First-principles data

formula; system; theory; remark; result
amorphous SiO2 with a surface OH density of 4.1 nm⁻²; "etch step (*O)2SiF2 + H(g) → (*O)SiF2• + *OH (H• breaking the Si-O back bond, from the O side; once the site has reacted with 1 HF), site starting with two Si–F bonds (1.57, 1.58 Å) and two Si–O bonds (1.60, 1.61 Å) on one Si, rupture of the 1.61 Å bond, 1.45 nm² per cell"; HSE06-D3(BJ)//r2SCAN+rVV10; "this method missed its lab check on barriers; a lower path may exist; one patch of a glass that a learned potential made; one site of one small amorphous model; semilocal DFT tends to lower or remove radicals' barriers; the surface is metastable, as it has a lower form"; "E(TS) − E(adsorbed reactants) 1.51 eV; ΔE‡ measured from the separated reactants 1.50 eV; reverse barrier 1.09 eV; ΔE‡_overall (maximum of Ej − Ei with state j after state i) 1.51 eV"
Ge(111) surface with each topmost Ge atom bonded to one H atom; etch step (*Ge)3GeF + H2O(g) → (*Ge)2GeF(OH) + *GeH (H2O breaking the Ge-Ge back bond), in-plane cell area of 1.25 nm²; RPBE//r2SCAN+rVV10; r2SCAN+rVV10 missed its lab check on barriers; "E(TS) − E(adsorbed reactants) 2.23 eV; ΔE‡ measured from the separated reactants 2.18 eV; reverse barrier 1.09 eV"
amorphous Al2O3 with 7.2 OH/nm²; "reaction C6H5FN* + H* → FC6H4NH2 at a full inhibitor layer of FC6H4NH2 (bound by FC6H4NH2 + OH* → C6H5NF* + H2O; 3.6 per nm²), supercell area of 1.11 nm²"; ωB97M-V//r2SCAN+rVV10; "r2SCAN+rVV10 missed its lab check on layers' densities and losses; one patch of a glass that a learned potential made; the slab has a lower form"; "activation barrier 0.84 eV; ΔE_rxn to the adsorbed products 0.08 eV; reaction energy after desorption of the gaseous product 1.40 eV; by-product desorption energy 1.32 eV"
H/Si(001)-(2×1) with one C atom at the nearest like surface site not directly bonded to the active site; reaction H* + H* → H2(g) (recombinative desorption) at neighbouring atoms of two dimers in one row (Si-H and Si-H), surface supercell of 2.36 nm²; rev-vdW-DF2//r2SCAN+rVV10; r2SCAN+rVV10 missed its lab check on barriers; "activation energy 2.09 eV; ΔE‡_rev (adsorbed products) -0.05 eV; Ea,overall incl. desorption (largest energy increase from any state to a later one) 2.22 eV"
Si(100)-(2×1) slab fully H-capped at the dimers, one H per dimer atom; etch step (*Si)2(*SiH)SiF + HF(g) + HF(g) → (*Si)(*SiH)SiF2 + *SiH + HF(g) (HF breaking the Si-Si back bond, with a second HF as the proton's relay), cell area 1.18 nm²; r2SCAN+rVV10; this method missed its lab check on barriers; "forward activation barrier starting from the adsorbed reactant 1.32 eV; energy of the TS referenced to the separated reactants 0.53 eV; reverse barrier from an intermediate 1.73 eV"
clean (111) surface of Ir; "reaction ZnEt* → Zn* + Et* (further dissociation; following ZnEt2 → ZnEt* + Et*; the grafted Zn is bonded to three Ir of the surface), surface supercell of 1.02 nm²"; r2SCAN+rVV10; not checked against measurements; "activation energy 0.32 eV; reverse barrier 0.20 eV"
bare TiN(100); reaction Ru(dmbd)(CO)3 → Ru(CO)3* + dmbd* (Ru(dmbd)(CO)3 = tricarbonyl(2,3-dimethylbutadiene)ruthenium), 1.16 nm² cell; rev-vdW-DF2//r2SCAN+rVV10; "r2SCAN+rVV10 missed its lab check on barriers; from a constrained structure, not a true saddle"; "ETS − EIS, with the adsorbed state as initial state (IS) 0.77 eV; transition-state energy referenced to the reactants at infinite separation -0.49 eV"
adsorbate-free Si(001)-(2×1) surface whose three outermost layers are germanium; "reaction Si2H6(g) → SiH3* + SiH3* (dissociative adsorption; the two halves go to the two atoms of one dimer) at whichever two nearby dimer atoms give the lowest path (bare Ge and bare Ge), surface supercell of 2.36 nm²"; r2SCAN+rVV10; this method missed its lab check on barriers; "surface reaction barrier from the adsorbed reactant, E_act 1.00 eV; apparent barrier referenced to separated reactants 0.45 eV; reverse barrier 2.40 eV; overall barrier height, largest energy difference between any state and a later, higher one 1.00 eV"
amorphous HfO2 with 6.7 OH/nm²; reaction AlMe3 → AlMe2* + Me* (AlMe3 = trimethylaluminium), supercell area of 1.19 nm²; HSE06-D3(BJ)//r2SCAN+rVV10; "r2SCAN+rVV10 missed its lab check on barriers; one patch of a glass that a learned potential made"; "ETS − EIS, with the adsorbed state as initial state (IS) 0.70 eV; transition-state energy referenced to the reactants at infinite separation -1.14 eV"
H-covered InP(001)-2×2; "reaction In(CH3)3(g) + H* → In(CH3)2* + CH4(g) (exchange with a surface group; the molecule's C atom bonds to the surface group's H atom, and the rest of the molecule stays on the surface) at a surface P atom, one H on each dimer, 1.39 nm² cell"; RPBE//r2SCAN+rVV10; not checked against measurements; "surface reaction barrier from the adsorbed reactant, E_act 0.96 eV; apparent barrier referenced to separated reactants 0.97 eV; ΔE‡_rev (adsorbed products) 1.54 eV"
a-Si3N4 with an areal density of 4.3 per nm² for NH2 and 4.3 per nm² for NH; reaction N-H* + Ru(C6H6)(chd) → N-Ru(chd)(C6H6·H)* (Ru(C6H6)(chd) = (benzene)(1,3-cyclohexadiene)ruthenium), supercell area of 1.16 nm²; optB88-vdW//r2SCAN+rVV10; "r2SCAN+rVV10 missed its lab check on barriers; a lower path may exist; its edge-sharing tetrahedra may be unusually reactive; one patch of a glass that a learned potential made; the slab has a lower form"; "ETS − EIS, with the adsorbed state as initial state (IS) 1.83 eV; transition-state energy referenced to the reactants at infinite separation 0.79 eV"
clean AlN(0001) with N adatoms; reaction 2 N (adatoms) → N2(g) (desorption of a group V dimer) at two adatoms in neighbouring hollows (bare N and bare N), not counting the cost of moving one adatom there from the 2×2 pattern, 1.00 nm² cell; HSE06-D3(BJ)//r2SCAN+rVV10; "not checked against measurements; its electronic state is in doubt; the products lie above the transition state; the saddle covers only part of the step"; activation energy 3.47 eV
wz-CoO(0001) with 5.7 bridging OH nm⁻², as a model of the native oxide on cobalt; reaction O-H* + SiMe3(NMe2) → O-SiMe3* + HNMe2 (SiMe3(NMe2) = (dimethylamino)trimethylsilane), supercell area of 1.40 nm²; HSE06-D3(BJ)//r2SCAN+rVV10; "r2SCAN+rVV10 missed its lab check on barriers; a lower path may exist; the saddle may be that of another motion"; "ETS − EIS, with the adsorbed state as initial state (IS) 1.14 eV; transition-state energy referenced to the reactants at infinite separation 0.34 eV"
bare rutile SnO2(110); reaction HfCl4 → HfCl3* + Cl* (dissociative adsorption), surface supercell of 1.29 nm²; rev-vdW-DF2//r2SCAN+rVV10; "r2SCAN+rVV10 missed its lab check on barriers; sensitive to the slab's thickness; the saddle may be that of another motion"; "surface reaction barrier from the adsorbed reactant, E_act 0.39 eV; apparent barrier referenced to separated reactants -2.26 eV; reverse barrier 1.22 eV"
bare ruthenium(0001); reaction Hf(OiPr)4 → Hf(OiPr)3* + OiPr* (Hf(OiPr)4 = tetraisopropoxohafnium), supercell area of 1.57 nm²; optB88-vdW//r2SCAN+rVV10; "r2SCAN+rVV10 missed its lab check on barriers; the saddle may be that of another motion"; "ETS − EIS, with the adsorbed state as initial state (IS) 0.56 eV; transition-state energy referenced to the reactants at infinite separation -2.33 eV"
bare tungsten(110); reaction RuCpEt(CO)2 → Ru(C5H5)Et(CO)* + CO* (RuCpEt(CO)2 = dicarbonyl(cyclopentadienyl)(ethyl)ruthenium), supercell area of 1.13 nm²; RPBE//r2SCAN+rVV10; "r2SCAN+rVV10 missed its lab check on barriers; a higher saddle may lie on the way; an unconfirmed saddle"; "ETS − EIS, with the adsorbed state as initial state (IS) 0.06 eV; transition-state energy referenced to the reactants at infinite separation -1.28 eV"
organosilicate glass (SiCOH) with two methyl groups to three Si (modelled as Si27C18O45H54); reaction Si-O + HCl → Si-Cl + H-O of one molecule with one Si-O bond, at the bond with the lowest transition state found; r2SCAN+rVV10; "barely checked against measurements; the glass is a bond-switching model; probably about 0.2 eV too low, to judge by coupled cluster on molecules"; ETS − E(lowest state of the molecule beside the bond) 0.98 eV